{"compound": "V₂Hf₃S₁₀", "space_group": "C2/m", "system": "2D sheet, layer number N = 1", "method": "rVV10", "cleavage energy [J/m²]": 0.40}
{"compound": "BiCuSeTe", "space_group": "R3̄m", "system": "2D sheet, layer count 2", "method": "SevenNet-0+D3(BJ) (machine-learned potential)", "cleavage energy [J/m²]": 0.42}
{"compound": "HfTi2Te6", "space_group": "P-31m", "system": "sheet, 2 layers", "method": "r2SCAN+D3(BJ)", "cleavage energy [J/m²]": 0.42}
{"compound": "ZrSe₂", "space_group": "P6̄m2", "system": "2D sheet, layer number N = 1", "method": "r2SCAN+D3(BJ)", "cleavage energy [J/m²]": 0.64}
{"compound": "AsP₅", "space_group": "Cm", "system": "2D sheet, layer count 2", "method": "r2SCAN+D3(BJ)", "cleavage energy [J/m²]": 0.44}
{"compound": "ReWSe₄", "space_group": "Pmmn", "system": "2D sheet, layer count 3", "method": "r2SCAN+D3(BJ)", "cleavage energy [J/m²]": 0.49}
{"compound": "Si₂Te₂I", "space_group": "P1̄", "system": "2D sheet, layer count 2", "method": "rVV10", "cleavage energy [J/m²]": 0.27}
{"compound": "V₂Sn₂PtSe₁₀", "space_group": "Cm", "system": "2D sheet, layer count 2", "method": "r2SCAN+rVV10", "remark": "not the ground state", "cleavage energy [J/m²]": 0.34}
{"compound": "TaPtSe3Te", "space_group": "Cm", "system": "sheet, 1 layer", "method": "rVV10", "cleavage energy [J/m²]": 0.46}
{"compound": "TeSe2", "space_group": "C2/m", "system": "sheet, 1 layer", "method": "HSE06+D3", "cleavage energy [J/m²]": 0.21}
{"compound": "Ti2TeSe6", "space_group": "C2/m", "system": "sheet, 3 layers", "method": "r2SCAN+D3(BJ)", "cleavage energy [J/m²]": 0.39}
{"compound": "ordered Hf₀.₇₅Ti₀.₂₅Te₂", "space_group": "R3̄m", "system": "2D sheet, layer count 2", "method": "r2SCAN+D3(BJ)", "cleavage energy [J/m²]": 0.34}
{"compound": "AuAgCl₄", "space_group": "C2/c", "system": "2D sheet, layer count 2", "method": "HSE06+D3", "cleavage energy [J/m²]": 0.17}
{"compound": "La2GeI2", "space_group": "P-3m1", "system": "sheet, 1 layer", "method": "rVV10", "cleavage energy [J/m²]": 0.27}
{"compound": "Nb₂FeS₆", "space_group": "C2/m", "system": "2D sheet, layer number N = 1", "method": "r2SCAN+rVV10", "cleavage energy [J/m²]": 0.35}
{"compound": "Bi2Te3-type In₂Te₃", "space_group": "R3̄m", "system": "2D sheet, layer count 2", "method": "r2SCAN+D3(BJ)", "cleavage energy [J/m²]": 0.36}